{"compound": "Si(110) with a full monolayer of H, one bound to each top Si atom", "system": "O atom (in C5H9O2; bonded to C, and to Si of the surface; accepting an H bond from O) of reacted acetylacetone (enol) (turned into C5H9O2 (with H from the slab, on Si)), θ = 0.80 nm⁻²", "method": "PBEsol ΔSCF on r2SCAN+rVV10 geometries", "remark": "other products may be lower", "core-level O 1s binding energy (from the vacuum level of the adsorbate-free surface, calibrated to one measured line) [eV]": 536.28}
{"compound": "Al substituting for Ni at the (011) twin boundary in MnP-type NiSi", "system": "3.01 solute atoms per nm²", "method": "PBEsol + Landauer transport", "remark": "the same calculation in r2SCAN missed its lab check on pure metals' clean boundaries; may not be converged", "specific resistance added to the clean boundary's [fΩ m²]": 0.090, "specific resistance [fΩ m²]": 1.87, "mean electron reflection probability [%]": 51.6, "Landauer conductance per area [×10¹⁵ S/m²]": 0.2761}
{"compound": "polar orthorhombic (Pca21) Hf0.5Zr0.5O2", "system": "(111) film at -1% biaxial strain, one quasi-random Hf16Zr16O64 cell, uniform polarization reversal with oxygen crossing the cation planes, through Pbcm", "method": "r2SCAN", "remark": "not checked against measurements", "switching barrier [meV per formula unit]": 156.3, "spontaneous polarization (half the charge switched along c) [μC/cm²]": 67.3}
{"compound": "the gas-phase reaction BiH2(NMe2) → BiH3 + MeN=CH2", "method": "PBE0-D3(BJ)", "remark": "not checked against measurements", "reaction enthalpy at 298 K [kJ/mol]": 73.0, "reaction entropy at 298 K and 1 bar [J/(mol K)]": 147}